- an O vacancy with added N near the interface of amorphous Al2O3 on bixbyite In2O3(001), 5.2 Å into the amorphous Al2O3 from interface 1: r²SCAN (remark: one site in one model; shallow levels aren't counted; the passivant doesn't stay bonded at the defect; includes a wider rearrangement of the stack) ground-state defect charge q for εF at the valence-band maximum of In₂O₃ (bixbyite) 4 e, ground-state defect charge q for εF at the conduction-band minimum of In₂O₃ (bixbyite) 0.00 e